Computed values

We ran r²SCAN+rVV10 on octafluorocyclobutane adsorbed on bare AlN(10-10) (molecular adsorption, coverage 1.08 nm⁻²) and found that its adsorbate net charge from Bader analysis is -0.09 e and its change in vacuum level on adsorption is -0.46 eV.
When an Y atom occupying a Ti lattice site (Y_Ti) in anatase (titanium dioxide) (charge 0, spin 1/2, about C2v symmetry, nucleus: Y with 6 O at 2.12 to 2.33 Å, part of the defect, 2.33 Å from the atom with the most spin) is calculated with DD-PBE0 on HSE06 geometries (remark: a lower, rearranged state exists), the N↑ − N↓ in the atom's Voronoi cell is -0.001 electrons.
When the elementary step MoO2Br2* → MoOBr2* + O* on NH-covered Mo(110) with 10.7 preadsorbed NH per nm² (slab cell with a surface area of 1.12 nm²) is calculated with optB88-vdW//rev-vdW-DF2 (remark: the same calculation in rev-vdW-DF2 missed its lab check on clean surfaces' barriers; the barrier may be far too high, as the path may not begin at the reactant's lowest pose; the layer rearranges into a higher form than its reference, and a lower one may exist), the TS energy vs. gas-phase reactant is -1.84 eV and the TS energy shift, covered minus clean surface, gas-referenced is 3.19 eV.
We ran r²SCAN on an O atom (bonded to 2 In and 1 Zn; to 1 In, 1 Ga and 1 Zn without the defect; 2.72 Å from the defect) at an O vacancy holding two H (charge 0; as two H on metals; the missing O was bonded to 2 In and 2 Ga; nearest metals Ga at 1.6 Å, Ga at 1.9 Å, In at 2.9 Å, In at 3.4 Å and In at 3.5 Å) in amorphous mixed oxide of indium, gallium and zinc in the atomic proportions 3:2:1 (remark: such values missed their lab check; a learned potential made the glass; includes a lasting rearrangement of the glass) and found that its ¹⁷O quadrupolar coupling constant C_Q is -4.67 MHz and its quadrupole asymmetry parameter η is 0.77.
When a MoS2 6-layer with stacking sequence AbA/BcB/AbA/CaC/BcB/CaC (site order: bottom to top, uppercase = anion) is calculated with optB86b-vdW (remark: not checked against measurements; this method probably binds layers somewhat too strongly), the areal binding energy per interlayer interface is 25.23 meV Å⁻².
When H-terminated Si(110) (one H per top Si atom) with 9.6 H per nm² additionally adsorbed (1.25 nm² slab cell) is calculated with HSE06//r²SCAN+rVV10 (remark: a rebuilt layer, which a real surface needn't reach; r2SCAN+rVV10 missed its lab check on level shifts), the shift of the vacuum level from the unmodified surface, relative to the potential deep in the slab is 0.09 eV.
When the hydrolytic cleavage of the Si–N bond of SiF2-NH in the cyclic silicon nitride cluster SiF2NH(SiH2NH) by aqueous acid (H3O⁺) (direct mechanism with no adduct intermediate, 3 additional explicit waters, etchant concentration 1 mol/L) is calculated with ωB97M-V/C-PCM//B3LYP-D4 (remark: this method missed its lab check; the change with temperature is unreliable; rough, as its top isn't a saddle; ωB97M-V's Si-N barriers are far below those from measured etch rates), the log10(k_Eyring/s⁻¹) per bond at 80 °C with 1 mol/L etchant is 5.5 and the log10(k_Eyring/s⁻¹) per bond at 160 °C with 1 mol/L etchant is 5.1.
When a Ga atom (bonded to 4 O; 3.27 Å from the defect) at an O vacancy holding two H (charge +2; as one H on metal and a hydroxyl; the missing O was bonded to 3 Ga; nearest metals Ga at 1.8 Å, Ga at 1.9 Å, Ga at 2.3 Å, Ga at 3.0 Å and Ga at 3.7 Å) in Ga2O3 (amorphous) is calculated with LAK on r²SCAN geometries (remark: such values missed their lab check; a learned potential made the glass), the NQCC C_Q for Ga-71 is 12.0 MHz.